Calculated properties

r²SCAN+rVV10 shifted to the HSE06 gap gives PbS in P21/m a refractive index along the b axis at 589 nm of 3.30, a 589 nm refractive index along an indicatrix axis inclined at 29° to a of 3.50 and a refractive index at 30° from [001] at a wavelength of 589 nm of 3.64. When PbS (Fm-3m) is measured, the refractive index is 4.2.

r²SCAN shifted to the HSE06 gap gives monoclinic cesium bisulfate a refractive index along the b axis at 589 nm of 1.53, a 589 nm refractive index along an indicatrix axis inclined at 9° to a of 1.54 and a n(589 nm) nearly ⊥ ab of 1.58.

r²SCAN+rVV10 shifted to the HSE06 gap predicts that orthorhombic CdH$_{2}$SCl$_{2}$ in Cmc2$_{1}$, no. 36 has an index of refraction for a-polarized light (589 nm) of 1.88, a refractive index along the b axis at 589 nm of 1.85 and an index of refraction for c-polarized light (589 nm) of 1.92.

r²SCAN shifted to the HSE06 gap gives Rb3NpO4(OH)2·H2O in P21/c a RI at 589 nm (almost normal to the bc plane) of 1.67, a refractive index along the b axis at 589 nm of 1.72 and a refractive index at 3° from [001] at a wavelength of 589 nm of 1.79.